CF2 adsorbed on α-cristobalite SiO2(101) with 4.9 Si-H per nm², coverage 0.61 per nm², reacted: CHF2 (with H from the surface, on Si) by r2SCAN+rVV10 (remark: not checked against measurements; other products may be lower) -> reactive adsorption energy relative to the gas-phase molecule (negative = exothermic) -2.74 eV
Zr(NMe2)4 adsorbed on hydroxylated monoclinic HfO2(001), with 7.6 bridging OH per nm², coverage 0.95 per nm², reacted: ZrC8H26N4 (with H2 from the surface, on O) by r2SCAN+rVV10 (remark: not checked against measurements; other products may be lower) -> reactive adsorption energy relative to the gas-phase molecule (negative = exothermic) -3.03 eV
CO2 adsorbed on GaN(0001), with NH2 on three in four of the top Ga atoms and NH3 on the rest, coverage 0.95 per nm², reacted: CH2NO2 (with NH2 from the surface, on Ga) by rev-vdW-DF2//r2SCAN+rVV10 (remark: not checked against measurements; the slab has an unscreened polarization field; other products may be lower) -> reactive adsorption energy relative to the gas-phase molecule (negative = exothermic) -0.63 eV